First-principles data

in-plane Pd diffusion at the Cu(111)/TiN(111) coincidence interface (N-terminated TiN), commensurate 4:3 interface supercell, rotated 30°, TiN strained -2.4%/-2.4%
functional: RPBE
remark: the same calculation in r2SCAN missed its lab check; an idealized interface
energy penalty for substitutional occupancy by Pd relative to its most stable state there: 0.00 eV
energy of substitutional Pd paired with an Cu-site vacancy, relative to the lowest-energy Pd state there: 0.15 eV